DFT results

Crystal & Case & Method & Remark & Result \\
\hline
clean Ru(0001) surface & I atom (bonded to 3 Ru of the surface; one of 2 alike) of reacted SiH2I2 (split into Si (on Ru), 2 × H (on Ru) and 2 × I (on Ru)), coverage 0.99 per nm² & RPBE ΔSCF on r2SCAN+rVV10 geometries & its lab check passed, but had no case like this; other products may be lower & I 3d5/2 core-electron binding energy (CEBE) from EF on a scale anchored to one measured line 619.96 eV \\
bare, unpassivated (0001) surface of the α polymorph of Al2O3 & I atom (in I3Si; bonded to Si) of reacted SiI4 (split into I3Si (on Al and O) and I (on Al)), coverage 0.73 per nm² & HSE06 ΔSCF on r2SCAN+rVV10 geometries & its lab check passed, but had no case like this; other products may be lower & I 3d5/2 core-electron binding energy (CEBE) from the adsorbate-free substrate's vacuum level on a scale anchored to one measured line 625.79 eV \\
Ir(111) with a quarter monolayer of O adsorbed at fcc hollows in a (2×2) pattern & I atom (bonded to Hf) of intact adsorbed HfI4, coverage 0.98 per nm² & r2SCAN ΔSCF on r2SCAN+rVV10 geometries & its lab check passed, but had no case like this; partly dissociated, with a bond stretched by over 18%; at best metastable, as a reacted form is lower; a bond of the surface opens & I 3d5/2 core-electron binding energy (CEBE) from EF on a scale anchored to one measured line 618.65 eV \\
clean (010)-oriented NiSi surface (Pnma convention, b shorter than a and c) & I atom (bonded to Si of the surface) of reacted SiH2I2 (split into SiH2 (on Ni and Si), I (on Ni) and I (on Si)), coverage 0.89 per nm² & PBEsol ΔSCF on r2SCAN+rVV10 geometries & its lab check passed, but had no case like this; the thin slab distorts; the surface is metastable, as it has a lower form; other products may be lower & I 3d5/2 core-electron binding energy (CEBE) from EF on a scale anchored to one measured line 619.28 eV \\